Calculated properties

Calculations on a (100) slab of tetragonal CaLaZn intermetallic [I4mm] (7.2 Å thick film) with DFT-HSE06 yield a calculated band gap of 0.00 eV.
Calculations on the (110) surface of WMoGe4 [P4/mmm] (4.7 Å film) with HSEsol yield a calculated band gap of 0.00 eV.
Calculations on the (100) tetragonal rubidium potassium osmium oxide RbK2OsO4 surface [I-4m2] (9.5 Å thick film) with DFT-HSE06 yield a calculated band gap of 0.63 eV.
Calculations on a (101) thin film of Co2PtNi2Al5 intermetallic (thickness ≈ 8 Å, indices referred to the ordered cell, Si substituted for the outermost Al) with DFT-r2SCAN yield a calculated band gap of 0.00 eV.